Crystal  Space group  Theory  Remark  Result
Ti₆PtBi₂  P6̄2m  r²SCAN  metallic, and in good metals electrons carry most of the heat  K/G 2.35; longitudinal wave speed cL 4.36 km s⁻¹; sound velocity vT (shear mode) 2.27 km s⁻¹; Debye velocity 2.54 km s⁻¹; T_Debye 283 K; minimum lattice thermal conductivity κ_min 0.69 W/m·K
Sc₂VCo₃  R3̄m  r²SCAN  -  shear modulus 65.7 GPa; E-modulus 174 GPa; Poisson's ratio σ 0.32; D_calc 6.40 g cm⁻³; bulk modulus −V(∂P/∂V) 162 GPa; universal elastic anisotropy index 1.1
Ba5Sb2O10  Cmc21  r2SCAN with spin–orbit coupling  -  spin-splitting energy ΔE (VB) 4 meV; CB spin splitting 0.00 meV
YSeCl  Pmmn  r2SCAN+rVV10 shifted to the HSE06 gap  -  index of refraction for a-polarized light (589 nm) 2.24; refractive index n along [010] at λ = 589 nm 2.44; refractive index at 589 nm for light polarized along c 2.13
LiVH₄P₄O₁₄  P1̄  r2SCAN+U+rVV10  -  magnetic moment 0.00 Bohr magnetons per atom
Na2TlBiBr6  R3  r2SCAN with spin–orbit coupling  -  r2SCAN gap with SOC 2.17 eV
MnIn(BF₄)F₂  C2  HSE06  -  calculated minimum vertical gap between the valence and conduction bands 4.71 eV
NbVW₄Mo₂  P4̄m2  r²SCAN  -  resistivity × MFP, worst axis 9.54 ×10⁻¹⁶ Ω m²